1. amorphous Al2O3 with 7.2 F per nm², surface Al atom (bonded to 2 F and O, and to F of the adsorbate; 0.1 Å above the adsorbate-free surface's top heavy atom) beside reacted SiF4 (split into F3Si (on Al, F and O) and F (on Al)), coverage 0.90 per nm²: HSE06 ΔSCF on r²SCAN+rVV10 geometries (remark: its lab check passed, but had no case like this; one small patch, and a learned potential made the glass; the surface is metastable, as it has a lower form; other products may be lower) Al 2p3/2 core-level shift with respect to the substrate line -0.10 eV